Within PET-MAD-S 1.6 (machine-learned potential), La4SbSeS2 (Pmmm, no. 47) is found to have an energy of mixing from La4SbSe3 and La4SbS3 in the Pmmm structure of 23.21 meV/atom.